DFT results

formula & space group & system & theory & remark & result & measured \\
\hline
LaNbO$_6$Sr$_2$ & C2/m & on the lattice of Ba2LaNbO6 & SevenNet-l3i5+D3(BJ) (machine-learned potential) & - & shear modulus (Hill average) 30.93 GPa; Young's modulus (Hill average) 83.52 GPa; Poisson's ratio (Hill average) 0.350; longitudinal speed of sound in a polycrystal 5.126 km/s; transverse speed of sound in a polycrystal 2.461 km/s; elastic Debye temperature 324.5 K & - \\
O$_6$PbSr$_2$Zr & C2/m & - & DFT-PBEsol & - & lowest optical phonon at the zone centre (negative if imaginary) 61.41 cm⁻¹ & - \\
Ag$_5$Ni$_2$RuTi$_2$ & P4/mmm & - & PET-OMat-S (machine-learned potential) & - & shear modulus (Hill average) 37.55 GPa; Young's modulus (Hill average) 101.9 GPa; elastic constant C11 161.3 GPa; elastic constant C12 80.26 GPa; elastic constant C13 106.6 GPa; elastic constant C33 158.3 GPa & - \\
WPt4Cu3 & I4/mmm & - & PET-OMat-S (machine-learned potential) & - & shear modulus (Hill average) 75.10 GPa; Young's modulus (Hill average) 200.5 GPa; elastic constant C11 276.8 GPa; elastic constant C12 178.1 GPa; elastic constant C13 163.0 GPa; elastic constant C33 263.4 GPa & - \\
Al$_2$O$_6$SnSr & P$\bar{3}$m1 & - & HSE06+D3 & - & calculated smallest direct gap 2.903 eV; shear modulus (Hill average) 58.48 GPa; Young's modulus (Hill average) 156.4 GPa; elastic constant C11 188.1 GPa; elastic constant C12 111.4 GPa; elastic constant C13 155.2 GPa & - \\
CoAu2SnIn & P3m1 & no spin & rMS-RPBEl & - & density of states within about 0.4 eV of the Fermi level 0.734 states/eV per atom & - \\
B-Ta2O5 & C2/c & +1% biaxial strain in the (100) plane & evGW@r2SCAN & - & calculated band gap 5.34 eV & Ta2O5 (phase not stated): band gap 4.0 eV (n-type) \\
Ag2HgSnS2Se2 & Cm & - & DFT-r2SCAN & doubtful & median energy of the optical transitions 3.210 eV & - \\
Ti4FeCo3 & P4/mmm & - & DFT-PBEsol & - & net magnetic moment 0.28 μB/atom & - \\
AgAuBr4 & C2/m & - & HSE06+BSE & - & binding energy of the lowest direct exciton 0.345 eV; energy of the lowest bright exciton 1.204 eV; onset of strong absorption (10 per μm) 1.059 eV & - \\
C5H8F4N2O & C2/c & - & DFT (LDA) & - & calculated smallest direct gap 3.988 eV & - \\
Xe & Fm$\bar{3}$m & at 4.5 GPa & HSE06+D3 & - & lattice constant a 5.516 Å; density 5.197 g/cm³; mean distance to the nearest neighbour 3.900 Å; mean distance from the Xe site to its 12 nearest neighbours 3.900 Å & Xe (solid, Fm-3m) at ambient pressure: density 3.77 g/cm³ (solidified gas) \\
BeCdMg$_4$S$_6$ & P2/m & - & DFT-HSE06 & - & mean distance from the Be site to its 6 nearest neighbours 2.498 Å & - \\
Co$_2$La$_2$NiPt & Pmma & Pmma order with 100% unlike pairs & GAM & - & density of states within about 0.4 eV of the Fermi level 0.999 states/eV per atom; spin polarisation near the Fermi level -46.81 %; largest spin moment on one atom 1.566 μB & - \\
Cl$_6$PtSr & R$\bar{3}$m & on the lattice of SrPtBr6 & r2SCAN+D3(BJ) & - & mean distance to the nearest neighbour 2.431 Å; mean distance from the Cl site to its first shell of neighbours 2.346 Å & - \\
Al$_2$As$_2$InN & P3m1 & - & DFT-HSE06 & - & calculated band gap 0.00 eV & - \\